Task: estimate the DFT-r2SCAN result for a Zn atom (bonded to 4 O; 2.14 Å from the defect) at an O vacancy (charge +2; the missing O was bonded to 2 Ga and 2 Zn; nearest metals Zn at 2.1 Å, Ga at 2.3 Å, Ga at 2.4 Å, Zn at 2.4 Å and Ga at 2.9 Å) in amorphous InGaZnO4 with a low mass density of 5.53 g cm⁻³ (remark: not checked against measurements; a learned potential made the glass; without the cell's charged background, about 0.2 eV higher per unit of positive charge; with the core hole its sign may differ).
Answer: initial-state Zn 1s core-level shift (CLS) from the mean Zn binding energy in the defect-free film 0.91 eV and initial-state zinc 1s core-electron binding energy minus that of the same atom without the defect 0.67 eV